DFT results

Formula	Symmetry	System	Theory	Remark	Effective mass of electrons [m₀]
Mo2BiYN6	C2/c, No. 15	-	mBJ	-	0.73
Y3LuZn4P4O4	Pm	-	PBEsol	-	0.40
ZnCP2	I-42d, No. 122	-	r2SCAN	-	0.61
BiBaSbB2O7	R3, No. 146	-	vdW-DF3-opt1	-	0.62
Ti3Br5Cl	Cm, No. 8	-	r2SCAN+D3(BJ)	doubtful	1.35
MoW4S6Te4	Cm, No. 8	-	r2SCAN+D3(BJ)	-	0.80
C3Sn3Si2	Cm, No. 8	-	PBEsol	-	0.61
AlCr3ZnMnSe8	R3m, No. 160	-	r2SCAN	-	0.45
Al4Ga3InSb8	C2, No. 5	-	r2SCAN	-	0.14
RbFr4Br5	Immm, No. 71	-	r2SCAN	-	0.35
Pt4ZrS5Se5	Cm, No. 8	-	r2SCAN+D3(BJ)	-	0.48
GaIn4PSb4	Cm, No. 8	-	HISS	-	0.04
In3BiSb2S6	Cm	-	vdW-DF2	-	0.43
PbLiCsSe2	C2/m, No. 12	-	LDA	-	0.42
MgI2	R-3m, No. 166	free-standing 2D crystal, 2 layers	HSE06+D3	-	0.38
BiSrCsBr6	P312, No. 149	-	HISS	-	0.96
SnMgRb2Te4	I-42m, No. 121	-	HLE17	-	0.58
Al8GaInP8Sb2	C2, No. 5	-	r2SCAN	-	0.39
AlCrGaInO6	R3, No. 146	-	r2SCAN	-	0.37
InCsBr3	P-1, No. 2	-	PBEsol	-	1.03
Sn2BaTe3	P-3m1, No. 164	-	HSE06	-	0.19
SnZnS2	Cm	-	r2SCAN+D3(BJ)	-	0.31
CoS2Cl2	C2/m, No. 12	-	r2SCAN	doubtful	0.79
ordered MoSe0.5Te1.5	Cm, No. 8	free-standing 2D crystal, 3 layers	rVV10	-	0.76
orthorhombic perovskite TiMgO3	-	-	HSE06	-	0.92
Hg2ZnSeTe2	C2, No. 5	-	HSE06	-	0.32
gamma-InSe	-	free-standing 2D crystal, 1 layer	rVV10	-	0.17
Ca2BaBr6	P-31m, No. 162	-	PBEsol	-	0.34
AgBSe2	I-42d, No. 122	-	r2SCAN	-	0.22
MgZn2HgTe4	I-4	-	SCAN+rVV10	-	0.09
SnPS3	R-3	sheet, 1 layer	rev-vdW-DF2	-	0.77
ordered Ba0.25Ca0.75Se	P4/mmm, No. 123	-	r2SCAN	-	0.42